First-principles data

transition-state theory on r²SCAN+rVV10 run on clean (110) surface of molybdenum, HfCl4 adsorbed on a full inhibitor layer of trimethoxy(propyl)silane (bound by Si(nPr)(OMe)3 → SiC5H13O2* + CH2O* + ½ H2; 2.0 per nm²), 1.54 nm² supercell (remark: not checked against measurements; it binds more strongly between the inhibitors; with estimated vibrations) finished: Arrhenius activation energy of molecular desorption (250 °C) = 0.38 eV, log10 of the prefactor of molecular desorption in s⁻¹ (250 °C) = 16.5, log10 of the rate constant of molecular desorption in s⁻¹ (150 °C) = 11.9, log10 of the rate constant of molecular desorption in s⁻¹ (250 °C) = 12.8
transition-state theory on HSE06-D3(BJ)//r²SCAN+rVV10 run on native oxide of tungsten, modeled as amorphous WO3 with 4.1 OH per nm², H2O adsorbed on a full inhibitor layer of acetic acid (bound by AcOH + OH* → C2H3O2* + H2O; 3.4 per nm²), 1.46 nm² supercell (remark: r2SCAN+rVV10 missed its lab check on layers' densities and losses; one patch of a glass that a learned potential made) finished: Arrhenius activation energy of molecular desorption (250 °C) = 0.79 eV, log10 of the rate constant of molecular desorption in s⁻¹ (150 °C) = 7.3, log10 of the rate constant of molecular desorption in s⁻¹ (250 °C) = 9.1, log10 of the rate constant of molecular desorption in s⁻¹ (350 °C) = 10.4, log10 of the rate constant of molecular desorption in s⁻¹ (450 °C) = 11.2
transition-state theory on r²SCAN+rVV10 run on clean (111) surface of copper, bis(ethylcyclopentadienyl)ruthenium adsorbed on a full inhibitor layer of 2,2,6,6-tetramethyl-3,5-heptanedione (enol) (bound by Hthd → C11H19O2* + ½ H2; 1.3 per nm²), 1.48 nm² supercell (remark: not checked against measurements; the inhibitors move aside, over an unknown barrier; with estimated vibrations) finished: Arrhenius activation energy of molecular desorption (250 °C) = 0.65 eV, log10 of the prefactor of molecular desorption in s⁻¹ (250 °C) = 18.2, log10 of the rate constant of molecular desorption in s⁻¹ (150 °C) = 10.5, log10 of the rate constant of molecular desorption in s⁻¹ (250 °C) = 12.0, log10 of the rate constant of molecular desorption in s⁻¹ (350 °C) = 13.0
transition-state theory on ωB97M-V//r²SCAN+rVV10 run on AlN(0001) with θ(NH2) = 0.75 and θ(NH3) = 0.25 per top-layer Al atom, (ethylcyclopentadienyl)(pyrrolyl)ruthenium adsorbed, 1.00 nm² supercell (remark: not checked against measurements; the polar slab has an unscreened field) finished: Arrhenius activation energy of molecular desorption (250 °C) = 0.78 eV, log10 of the rate constant of molecular desorption in s⁻¹ (150 °C) = 8.4, log10 of the rate constant of molecular desorption in s⁻¹ (250 °C) = 10.2, log10 of the rate constant of molecular desorption in s⁻¹ (350 °C) = 11.4, log10 of the rate constant of molecular desorption in s⁻¹ (450 °C) = 12.2
transition-state theory on ωB97M-V//r²SCAN+rVV10 run on amorphous Ta2O5 surface bearing 4.7 OH groups per nm², bis(ethylcyclopentadienyl)ruthenium adsorbed on a full inhibitor layer of acetic acid (bound by AcOH + OH* → C2H3O2* + H2O; 3.9 per nm²), 1.27 nm² supercell (remark: not checked against measurements; one patch of a glass that a learned potential made; the slab has a lower form; with estimated vibrations) finished: Arrhenius activation energy of molecular desorption (250 °C) = 0.83 eV, log10 of the rate constant of molecular desorption in s⁻¹ (150 °C) = 8.4, log10 of the rate constant of molecular desorption in s⁻¹ (250 °C) = 10.3, log10 of the rate constant of molecular desorption in s⁻¹ (350 °C) = 11.5
transition-state theory on rev-vdW-DF2//r²SCAN+rVV10 run on clean (110) surface of tungsten, MoF6 adsorbed on a full inhibitor layer of trimethoxy(propyl)silane (bound by Si(nPr)(OMe)3 → SiC5H13O2* + CH2O* + ½ H2; 2.0 per nm²), less one molecule per cell,, 1.48 nm² supercell (remark: not checked against measurements; the reference layer relaxed to a lower form; with estimated vibrations) finished: Arrhenius activation energy of molecular desorption (400 °C) = 3.14 eV, log10 of the rate constant of molecular desorption in s⁻¹ (250 °C) = -13.8, log10 of the rate constant of molecular desorption in s⁻¹ (400 °C) = -7.0, log10 of the rate constant of molecular desorption in s⁻¹ (550 °C) = -2.7
transition-state theory on HSE06-D3(BJ)//r²SCAN+rVV10 run on a-Si3N4 slab terminated by NH2 (4.3 nm⁻²) and NH (4.3 nm⁻²), (cyclopentadienyl)tris(dimethylamido)hafnium adsorbed on a full inhibitor layer of acetic acid (bound by AcOH + NH2* → C2H3O2* + NH3; 4.3 per nm²), less one molecule per cell,, 1.16 nm² supercell (remark: not checked against measurements; one patch of a glass that a learned potential made; the slab has a lower form; with estimated vibrations) finished: Arrhenius activation energy of molecular desorption (250 °C) = 0.81 eV, log10 of the rate constant of molecular desorption in s⁻¹ (150 °C) = 9.5, log10 of the rate constant of molecular desorption in s⁻¹ (250 °C) = 11.3, log10 of the rate constant of molecular desorption in s⁻¹ (350 °C) = 12.6
transition-state theory on optB88-vdW//r²SCAN+rVV10 run on wurtzite CoO(0001) with 5.7 bridging OH per nm² (a model of cobalt's native oxide), MoF6 adsorbed, 1.40 nm² cell (remark: not checked against measurements; includes a rearrangement of the surface; this method nearly closes the oxide's gap) finished: Arrhenius activation energy of molecular desorption (250 °C) = 2.76 eV, log10 of the rate constant of molecular desorption in s⁻¹ (150 °C) = -15.7, log10 of the rate constant of molecular desorption in s⁻¹ (250 °C) = -9.4, log10 of the rate constant of molecular desorption in s⁻¹ (350 °C) = -5.1, log10 of the rate constant of molecular desorption in s⁻¹ (450 °C) = -2.1
transition-state theory on r²SCAN+rVV10 run on bare Ru(0001), tricarbonyl(trimethylenemethane)ruthenium adsorbed on a full inhibitor layer of benzaldehyde (bound by benzaldehyde → C7H5O* + ½ H2; 2.5 per nm²), less one molecule per cell,, 1.57 nm² cell (remark: not checked against measurements; it binds more strongly between the inhibitors; with estimated vibrations) finished: Arrhenius activation energy of molecular desorption (250 °C) = 0.70 eV, log10 of the prefactor of molecular desorption in s⁻¹ (250 °C) = 17.6, log10 of the rate constant of molecular desorption in s⁻¹ (150 °C) = 9.2, log10 of the rate constant of molecular desorption in s⁻¹ (250 °C) = 10.9, log10 of the rate constant of molecular desorption in s⁻¹ (350 °C) = 11.9
transition-state theory on r²SCAN+rVV10 run on amorphous SiO2 surface bearing 4.1 OH groups per nm², MoCl5 adsorbed on a full inhibitor layer of bis(dimethylamino)dimethylsilane (bound by SiMe2(NMe2)2 + H* → SiC4H12N* + C2H7N; 2.1 per nm²), less one molecule per cell,, 1.45 nm² supercell (remark: not checked against measurements; a better pose may have been missed; one patch of a glass that a learned potential made; the reference layer relaxed to a lower form; the slab has a lower form; with estimated vibrations) finished: Arrhenius activation energy of molecular desorption (400 °C) = 0.77 eV, log10 of the prefactor of molecular desorption in s⁻¹ (400 °C) = 17.6, log10 of the rate constant of molecular desorption in s⁻¹ (250 °C) = 10.1, log10 of the rate constant of molecular desorption in s⁻¹ (400 °C) = 11.8, log10 of the rate constant of molecular desorption in s⁻¹ (550 °C) = 12.8
transition-state theory on r²SCAN+rVV10 run on amorphous HfO2 surface bearing 6.7 OH groups per nm², HfI4 adsorbed on a full inhibitor layer of (dimethylamino)trimethylsilane (bound by SiMe3(NMe2) + H* → SiC3H9* + C2H7N; 2.5 per nm²), 1.19 nm² supercell (remark: not checked against measurements; one patch of a glass that a learned potential made; with estimated vibrations) finished: Arrhenius activation energy of molecular desorption (250 °C) = 0.95 eV, log10 of the prefactor of molecular desorption in s⁻¹ (250 °C) = 18.9, log10 of the rate constant of molecular desorption in s⁻¹ (150 °C) = 7.5, log10 of the rate constant of molecular desorption in s⁻¹ (250 °C) = 9.7, log10 of the rate constant of molecular desorption in s⁻¹ (350 °C) = 11.2
transition-state theory on optB88-vdW//r²SCAN+rVV10 run on amorphous Al2O3 surface bearing 7.2 OH groups per nm², butylamine adsorbed, 1.11 nm² supercell (remark: not checked against measurements; one patch of a glass that a learned potential made; the slab has a lower form) finished: Arrhenius activation energy of molecular desorption (250 °C) = 1.64 eV, log10 of the rate constant of molecular desorption in s⁻¹ (150 °C) = -1.3, log10 of the rate constant of molecular desorption in s⁻¹ (250 °C) = 2.5, log10 of the rate constant of molecular desorption in s⁻¹ (350 °C) = 5.0, log10 of the rate constant of molecular desorption in s⁻¹ (450 °C) = 6.8